First-principles data

[r2SCAN meta-GGA] FeIr2Rh intermetallic (space group Pmm2), (1 1 0) face, 6.5 Å film (remark: not the ground state; doubtful: it includes the strain energy of another functional's geometry): E_surf = 2.21 J m-2
[rMS-RPBEl] Y3ScIn4 intermetallic (space group P4/mmm), (1 1 0) face, 12.9 Å film (remark: doubtful: it includes the strain energy of another functional's geometry): E_surf = 0.89 J m-2
[r2SCAN meta-GGA] ruthenium palladium phosphide RuPdP (space group F-43m), (1 1 0) face, 5.9 Å film: E_surf = 1.68 J m-2
[rMS-RPBEl] NpPt intermetallic (space group Cmcm), (0 1 0) face, 10.3 Å film (remark: doubtful: it includes the strain energy of another functional's geometry): E_surf = 1.03 J m-2
[HSE06 hybrid DFT] In2GaP2As(10-10) surface (space group P-3m1), 9.9 Å film (remark: doubtful: it includes the strain energy of another functional's geometry): E_surf = 0.09 J m-2
[SOGGA] RhCo intermetallic (space group P-3m1), (10-10) face, 4.5 Å film (remark: doubtful: it includes the strain energy of another functional's geometry): E_surf = 2.82 J m-2
[PET-OMat-S (machine-learned potential)] Ti2NbPd (space group P4/mmm), (110) surface, 6.7 Å film: E_surf = 1.76 J m-2
[HSE06 hybrid DFT] Ta2WMn intermetallic (space group Fm-3m), (1 1 0) face, 11.1 Å film (remark: doubtful: it includes the strain energy of another functional's geometry): E_surf = 2.10 J m-2
[HSE06 hybrid DFT] Ti2TaMo2 intermetallic (space group R-3m), (0001) face, 4.6 Å film (remark: doubtful: it includes the strain energy of another functional's geometry): E_surf = 2.39 J m-2
[DFT (PBEsol)] KNi2Sb2P2(1 0 0) surface (space group Immm), 15.7 Å film: E_surf = 0.87 J m-2
[r²SCAN+SOC] TiTaIr2 intermetallic (space group P4/mmm), (1 1 0) face, 6.1 Å film (remark: doubtful: it includes the strain energy of another functional's geometry): E_surf = 2.69 J m-2
[HSE06 hybrid DFT] niobium molybdenum silicide NbMoSi (space group P-62m), (10-10) face, 6.0 Å film (remark: doubtful: it includes the strain energy of another functional's geometry): E_surf = 3.00 J m-2